- amorphous InGaZnO4 with a low mass density of 5.24 g cm⁻³, O atom (bonded to 2 In and 1 Ga; 3.48 Å from the defect) at interstitial H (charge -1; as a hydroxyl; nearest metals Ga at 2.5 Å, In at 2.6 Å, In at 2.9 Å, Ga at 2.9 Å and In at 3.0 Å): r2SCAN (remark: not checked against measurements; a learned potential made the glass; metals trap two of the electrons, and in HSE06 such forms are almost never as stable as charge +1; includes a lasting rearrangement of the glass; without the cell's charged background, about 0.2 eV higher per unit of positive charge; with the core hole its sign may differ) initial-state contribution to the O 1s binding energy shift from the average over O atoms in the defect-free film -0.39 eV, change in the atom's initial-state O 1s binding energy on introducing the defect 0.03 eV